triclinic NaFeF<sub>4</sub> (sodium iron fluoride) in P-1 by GGA-PBE => volumetric mass density 3.08 g/cm3, E<sub>compound</sub> − E<sub>competing</sub> phases 44 meV per atom, cohesion energy 4.14 eV per atom; vs measured: NaFeF4 (NaNbO2F2 type, P21/c): density 3.28 g/cm³ (single crystal, measured density)
Rb4CdBr6 in R-3c by r²SCAN+rVV10 => magnetic moment per atom 0.00 μ_B/atom